First-principles data

r2SCAN meta-GGA predicts that Zn substituting for In (site 2 of 2) in RbScIn2Cl6 in R3 (1-in-6 replacement) has a net spin moment of the cell of 1 μB and a largest spin moment on one atom of 0.341 μB. r2SCAN meta-GGA gives a neutral Bi vacancy in Sc4BiSe2 in P21/m (28-atom cell) a mean outward shift of the defect site's first shell of neighbours of -0.222 Å and a largest shift of a host atom of 0.652 Å.